First-principles data

Q: What does r²SCAN+rVV10 give for a Cu substitutional on Mn (Cu_Mn) in Mn4Al13Si4 [I-4m2] (1 of 8 replaced) (remark: doubtful)?
A: The ΔE_sub is 1.48 eV.

Q: What does GGA-PBEsol give for neutral Mg on the Cd site (Mg_Cd) (next to 3 S and 1 Se) in MgCd4S3Se2 [P1] (30 atoms per supercell)?
A: The calculated width of the largest electronic gap close to EF is 0.805 eV and the calculated energy of the lowest unoccupied state relative to the highest occupied state is 0.805 eV.

Q: What does r²SCAN give for a CoPtNiAl(11-20) slab [R3m] (slab thickness = 6.7 Å) (remark: doubtful: it includes the strain energy of another functional's geometry)?
A: The surface energy γ is 1.65 J m-2.

Q: What does HSE give for a V3AsN(110) slab [Cmcm] (slab thickness = 5.9 Å) (remark: doubtful: it includes the strain energy of another functional's geometry)?
A: The surface energy γ is 1.93 J m-2.